Calculated properties

Formula  Theory  Remark  Barrier to splitting adsorbed H2O by a learned potential, which relaxed the structures [eV]  Transition-state energy for splitting H2O by a learned potential, which relaxed the structures [eV]  Energy of H2O's fragments side by side by a learned potential, which relaxed the structures [eV]
CaF2-type Al2Pt(111)  PET-MAD, on structures that it relaxed and DFT didn't  on (111), O next to Al, H to Pt  0.35  -0.40  -1.15